Computed values

rev-vdW-DF2 gives Ru(CH2CHCHCH2) adsorbed on the Ru(10-11) surface a net adsorbate charge (Bader partitioning of the electron density) of -0.23 e, a ΔΦ upon adsorption (1 adsorbate per 0.93 nm²) of -0.88 eV and an ω_max of the adsorbate (harmonic) of 3058 cm⁻¹.

r2SCAN+rVV10 gives an unsupported 16-cation-layer Hf0.5Zr0.5O2 (110) slab cleaved from the monoclinic P21/c phase (Hf and Zr in alternate planes, bare) (remark: not checked against measurements) an ECN of cation layer 1 from the higher-vacuum-level face of 5.3, an ECN of cation layer 2 from the higher-vacuum-level face of 6.5, an ECN of cation layer 3 from the higher-vacuum-level face of 6.7, an ECN of cation layer 4 from the higher-vacuum-level face of 6.7, an ECN of cation layer 5 from the higher-vacuum-level face of 6.8 and an ECN of cation layer 6 from the higher-vacuum-level face of 6.7.

r2SCAN+rVV10 gives one N2 molecule in amorphous SiN:H containing 20 at.% hydrogen (modeled as Si44N62H26) (at one cell's lowest site, centred 3.15 Å from the nearest atom of the undisturbed glass, closest contact N to H 2.59 Å, at rest) (remark: the glass is a bond-switching model; for the intact gas, which may also react with the glass) a maximum guest harmonic frequency in the frozen-host approximation of 2490 cm⁻¹, a 2nd highest harmonic frequency of the guest (host atoms fixed) of 120 cm⁻¹, a 3rd largest harmonic wavenumber of the guest species with the host immobilized of 90 cm⁻¹, a 4th highest harmonic frequency of the guest (host atoms fixed) of 60 cm⁻¹ and a 5th highest harmonic frequency of the guest (host atoms fixed) of 50 cm⁻¹.

r2SCAN-D4//ωB97X-D3(BJ) gives the gas-phase ion-pair formation e⁻ + AlMe2(vinyl) → AlMe2⁺ + C2H3⁻ + e⁻ (remark: not checked against measurements) a thermodynamic threshold energy at 0 K of 9.42 eV.

r2SCAN+rVV10 predicts that monoclinic (P21/c) HfO2 with Fe on 18.8% of the cation sites and compensating vacancies on 4.69% of the O sites (stress-free, one quasi-random Hf26Fe6O61 cell) (remark: an electronic state is unsure) has a mean static dielectric constant at fixed strain of 18.0, a lowest principal static dielectric constant at constant strain of 15.6, a median principal value of the static relative permittivity tensor, constant strain of 19.0 and a greatest principal value of the static relative permittivity tensor at zero strain change of 19.3.

DFT (PBEsol) predicts that wz-AlN:Mg,Zr with 16.7% Mg and 16.7% Zr as percentages of all cation sites ((0001) film at +1% biaxial strain, one quasi-random Al32Mg8Zr8N48 cell) (remark: the same calculation in HSE06 missed its lab check) has a calculated band gap E_g (counting any defect levels) of 1.90 eV.

HSE06 (partly with r2SCAN force constants) + T-matrix and Boltzmann transport gives interstitial H (H_i) in zinc-blende indium monophosphide (F-43m, #216) (charge +1, no free-carrier scattering, 1e20 defects/cm³) (remark: the same calculation in r2SCAN missed its lab check on dopants that give free carriers; the defect's scattering is probably a little low; rough, as an atom is too loosely held to be harmonic) a relative lowering of the 300 K lattice thermal conductivity of 67 % and an increase in thermal resistivity at room temperature of 28 m K/kW.

HSE06 (partly with r2SCAN force constants) + T-matrix and Boltzmann transport gives a F substitutional on P (FP) in zinc-blende boron monophosphide (F-43m, #216) (charge +1, 1 unpaired electron, F relaxed off the site, no free-carrier scattering) (remark: the same calculation in r2SCAN missed its lab check on dopants that give free carriers; leaves out scattering by the defect's spin or reorientation; from a small supercell, whose images affect the defect strongly) a lattice heat conductivity for 1 × 10¹⁷ defects per cubic centimetre at room temperature of 529 W/(m K), a κ_lat(300 K) at a defect concentration of 1×10¹⁸ cm⁻³ of 490 W/(m K), a k_L (300 K, defect conc. 1e19 cm⁻³) of 340 W/(m K) and a lattice thermal conductivity at room temperature for a defect concentration of 1 × 10²⁰ cm⁻³ of 135 W/(m K).

ωB97M-V//r2SCAN+rVV10 predicts that EtNH2 adsorbed on hydroxylated anatase TiO2(001), with 4.7 terminal OH per nm² (coverage 0.78 per nm², reacted: C2H8N (with H from the surface, unbound)) (remark: not checked against measurements; the real surface's reconstruction is left out; other products may be lower) has an adsorption energy with surface reaction, referenced to the gas-phase molecule (exothermic negative) of -1.14 eV.

HSE06 hybrid DFT gives Hg on a lattice site (HgC) in carbon (C) (Fd-3m, #227) (in its lowest form at each charge) a V_rel (q = +1, E_F = VBM) of 16.1 Å³, a relaxation volume (charge state +1, electron reservoir at the CBM) of 17.0 Å³, a sensitivity of the defect formation energy to biaxial tensile strain in the (001) plane, charge state +1, electron chemical potential at the VBM of -834 meV/% and a strain derivative of the defect formation energy under uniaxial tension along [110], charge state +1, Fermi level at the VBM of -413 meV/%.

PBEsol (partly with r2SCAN force constants) + T-matrix and Boltzmann transport gives a Ta substitutional on Ga (TaGa) in α-gallia (charge +2, no free-carrier scattering, 1e20 defects/cm³, 300 K, relaxation-time approximation) (remark: the same calculation in r2SCAN missed its lab check on dopants that give free carriers; the defect's scattering is probably a little low) an upper cutoff frequency for 50% of the cumulative phonon thermal conductivity of 2.2 THz and a phonon mean free path at 50% cumulative thermal conductivity of 58 nm.

binary-encounter-Bethe (BEB) theory on Hartree-Fock orbitals with an ωB97M-V threshold predicts that gaseous SbBr2 (name: antimony dibromide) (remark: not checked against measurements) has a ⟨σ_ion v⟩ for Maxwellian electrons at kT_e = 2 eV of 5.8e-16 m³/s, a ⟨σ_ion v⟩ for Maxwellian electrons at kT_e = 3 eV of 4.1e-15 m³/s, a ⟨σ_ion v⟩ for Maxwellian electrons at kT_e = 5 eV of 2.4e-14 m³/s and a ⟨σ_ion v⟩ for Maxwellian electrons at kT_e = 10 eV of 1.1e-13 m³/s.

LC-ωPBE-D3(BJ)/SMD//B3LYP-D4 predicts that the aqueous cleavage of the Si-O bond of Si(OH)3-OTi(OH)3 (a cluster model of a silicate of Ti) by HF2⁻ (3 further explicit waters, etchant at 1 mol/L, associative path) (remark: this method missed its lab check; the metal has fewer neighbors than in many solids, so may react far more easily than its film; the metal may hold too few waters; forms with a further bridge, which can be much lower, were left out) has a ΔG‡(25 °C, largest rise from reactants or any earlier minimum) of 51.8 kJ mol⁻¹ and a log10 of the Eyring rate constant per bond (s⁻¹) at 25 °C and 1 M etchant of 3.7.

LAK + Boltzmann transport with a constant mean free path gives MgZn2-type Na2Ba (r2SCAN structure) (remark: not checked against measurements; a lower, magnetic state may exist) a relative resistivity change in a transverse magnetic field (orbital effect, averaged over three axes, B times mean free path of 100 T nm) of 6.4 %, a relative resistivity change in a transverse magnetic field (orbital effect, averaged over three axes, B times mean free path of 1000 T nm) of 110 %, an orbital contribution to the longitudinal magnetoresistance at Bλ = 100 T nm, averaged over x, y and z of 2.4 % and an orbital contribution to the longitudinal magnetoresistance at Bλ = 1000 T nm, averaged over x, y and z of 24 %.

PBE0-D3(BJ) predicts that gaseous La(Me-amd)3 (Me-amd: N,N'-dimethylacetamidinato) has an electric dipole moment of 0.05 D, an energy of the highest occupied molecular orbital of -5.23 eV, a calculated HOMO-LUMO separation of 4.87 eV, a vibrational zero-point energy of 1024.2 kJ mol⁻¹, a S⦵(298 K) of 794 J/(mol K) and a harmonic wavenumber of the strongest infrared band of 1600 cm⁻¹.

transition-state theory on PBE0-D3(BJ) predicts that the gas-phase reaction Co(acac)2 + HF → CoF(acac) + Hacac (acac: acetylacetonato) (remark: not checked against measurements; the saddle lies below the separated products; the barrier from the reactants' complex may be much higher) has a log10 of the pseudo-first-order rate constant in s⁻¹ at 100 Pa of co-reactant and 200 °C of 1.5, a log10 of the pseudo-first-order rate constant in s⁻¹ at 100 Pa of co-reactant and 300 °C of 2.8 and a log10 of the pseudo-first-order rate constant in s⁻¹ at 100 Pa of co-reactant and 400 °C of 2.9.

B2GP-PLYP-D3(BJ)//ωB97X-D3(BJ) gives gaseous AlH2(NHtBu) (name: (tert-butylamido)dihydridoaluminium) a vertical ionization potential of 8.88 eV.

HSE06 ΔSCF predicts that a Si atom (bonded to 2 O at 1.64 to 1.67 Å and 2 Si at 2.33 to 2.38 Å; 2.4 Å from the defect's centre; 0.8 Å into the Si from the interface) at a Si vacancy (charge -1; spin moment 1 μB; 1.0 Å into the Si from the interface) in a stack of SiO2 film on the Si(110) substrate (remark: atoms' shifts narrowly missed their lab check; one small model of the interface; the mean of any spin-split line; the frozen core made Si's shifts 12% too large in test molecules) has a Si 2p core-level shift relative to the same atom in the defect-free structure of 0.69 eV.

HSE06 ΔSCF predicts that an O atom (bonded to 1 Si at 1.63 Å, 1 Hf at 2.22 Å and 1 La at 2.63 Å; 0.4 Å into the amorphous SiO2 from the SiO2/HfO2 interface nearest the channel's lower face) in a stack of Si(001)/SiO2/HfO2 structure with lanthanum incorporated in the gate dielectric (remark: atoms' shifts narrowly missed their lab check; one small model of the interface) has a shift in oxygen 1s binding energy from the average for atoms inside the amorphous SiO2 layer atop the channel of -1.16 eV.

a collision-limit estimate on ωB97M-V//PBE0-D3(BJ) predicts that the gas-phase reaction BCl2(OSiH3) → BCl(OSiH3) + Cl (remark: not checked against measurements) has an upper bound on log10(k∞/s⁻¹) at 200 °C of -38.8, an upper bound on log10(k∞/s⁻¹) at 300 °C of -29.1 and an upper bound on log10(k∞/s⁻¹) at 400 °C of -22.2.

r2SCAN+rVV10 gives a single Bi atom on freestanding graphene with a four-atom vacancy (one C atom and its three neighbours missing) (where it lands) (remark: this method missed its lab check) a perpendicular distance from the mid-plane of the sheet of 1.52 Å.

r2SCAN meta-GGA predicts that a Se substitutional on O (SeO) in indium gallium zinc oxide (InGaZnO4) (P2/m, #10) (with its cations ordered, on the O site with 2 Ga + 2 Zn neighbours at a mean 2.03 Å, net spin 1 μB at charge +1 and 0 μB at charge 0, in a metastable form at charge 0) (remark: one charge is never the lowest (negative U); such values missed their lab check) has an E_rel (q = +1, from the q = 0 geometry) of 0.55 eV, a Huang–Rhys factor on the q = +1 potential energy surface, starting from the q = 0 structure of 16, a 1D effective phonon energy ħΩ, charge +1, +1/0 CCD of 24 meV, an E_rel (q = 0, from the q = +1 geometry) of 0.62 eV, a Huang–Rhys factor on the q = 0 potential energy surface, starting from the q = +1 structure of 18 and a 1D effective phonon energy ħΩ, charge 0, +1/0 CCD of 26 meV.

transition-state theory on PBE0-D3(BJ) predicts that the gas-phase reaction GaH2F → GaH + HF (remark: not checked against measurements) has a log10 of the first-order rate coefficient at the high-pressure limit, in s⁻¹, at 200 °C of -11.0, a log10 of the first-order rate coefficient at the high-pressure limit, in s⁻¹, at 300 °C of -6.6 and a log10 of the first-order rate coefficient at the high-pressure limit, in s⁻¹, at 400 °C of -3.6.

PBE0-D3(BJ)//ωB97X-D3(BJ) predicts that the gas-phase ion-pair dissociation e⁻ + P2H4 → PH2PH⁺ + H⁻ + e⁻ (parent molecule: diphosphane) (remark: not checked against measurements) has a thermodynamic threshold energy at 0 K of 10.63 eV.

HISS gives a missing O atom (VO) in low quartz (silicon(IV) oxide) (net spin 1 μB at charge +1 and 0 μB at charge 0, in a metastable form at charge 0) (remark: one charge is never the lowest (negative U); such barriers missed their lab check, and real ones can be far lower) a classical electron-capture energy barrier from the crossing of the configuration-coordinate curves, initial charge +1 of 0.44 eV and a Marcus barrier height for electron trapping at the defect with charge +1 of 0.36 eV.

r2SCAN+rVV10 predicts that the reaction Si-CH3 + H2O → Si-OH + CH4 of one molecule with one Si-CH3 bond in organosilicate glass (SiCOH) with CH3/Si = 1 (Si22C22O33H66 model) (at one 1.84 Å bond picked as typical, with the attacked Si bonded to 3 O and 1 C, and the leaving C to 3 H and 1 Si at angles of 109°, 112° and 112° to the bond, in the product) (remark: the glass is a bond-switching model) has a distance between the attacked Si and the O of the molecule of 1.63 Å.

transition-state theory on r2SCAN+rVV10 gives tricarbonyl(cycloheptatriene)molybdenum adsorbed on a full inhibitor layer of acetic acid (bound by AcOH + OH* → C2H3O2* + H2O; 5.4 per nm²), less one molecule per cell, on amorphous Al2O3 with 7.2 OH per nm² (1.11 nm² cell, gas at 10 Pa) (remark: not checked against measurements; one patch of a glass that a learned potential made; the reference layer relaxed to a lower form; the slab has a lower form; with estimated vibrations) a log10(equilibrium coverage) of the molecularly adsorbed species at 250 °C, as a fraction of sites and with reactions neglected of -6.5.

r2SCAN+rVV10 predicts that the band of the antisymmetric C-H stretch of CH3 bonded to C (2 modes per cell) at the reacting site after the step EtSH → SEt* + H* (EtSH dissociates at a bond to H) on bare Mo(110) (1.1 nm² cell) (remark: such values missed their lab check in r2SCAN+rVV10; the product may have lower forms) has a harmonic vibrational frequency (intensity-weighted average) of 3093 cm⁻¹, an anharmonic wavenumber ν̃_anh (Morse approximation) of 2964 cm⁻¹ and a harmonic frequency ω of the deuterated analog (D for H) of 2290 cm⁻¹.

DD-RSH-CAM predicts that Mo on Li's site in ferroelectric LiTaO3 (R3c) has an emission bandwidth at room temperature for electron capture by a center of charge +4 of 0.79 eV.

rev-vdW-DF2 gives the conversion of adsorbed RhF6 and adsorbed silicon into adsorbed RhF5 and adsorbed SiF on Rh(111) a TS Rh···F distance (bond cleavage) of 1.93 Å, a d_TS(F-Si), forming bond of 2.71 Å, an abs(ν_imag) at the TS, rigid slab of 65 cm⁻¹, a net Bader charge of the adsorbate at the transition state of -0.49 e and a ZPE correction to E_a,fwd of -0.01 eV.

RPBE//rev-vdW-DF2 predicts that the surface reaction CH2OH_ads → HCHO_ads + H_ads on single-crystal Co(0001) has a transition-state energy relative to the adsorbed reactant of 0.72 eV.

ωB97M-V without VV10//ωB97X-D3(BJ) gives gaseous AsH(NH2) (name: amidohydridoarsenic) (remark: not checked against measurements) a rotationally averaged electronic polarisability in the static limit of 6.62 Å³.